Formula & System & Method & Remark & Result \\
\hline
V_O in amorphous In-Ga-Zn-O (In:Ga:Zn = 3:1:1 at. ratio) & 168-atom sample no. 8, Fermi level at the conduction band minimum, against ½O2 & HSE06 & a learned potential made the glass; not checked against measurements & lowest defect formation energy over all sites, charge state +2 1.17 eV; lowest defect formation energy over all sites, charge state 0 2.54 eV \\
interstitial H in amorphous In-Ga-Zn oxide (In:Ga:Zn = 5:1:6) & 162-atom sample no. 7, Fermi level at the conduction band minimum, against ½H2 & HISS & a learned potential made the glass; not checked against measurements; includes a lasting rearrangement of the glass & defect formation energy at the lowest-energy site (q = -1, OH beside two trapped electrons) -0.43 eV \\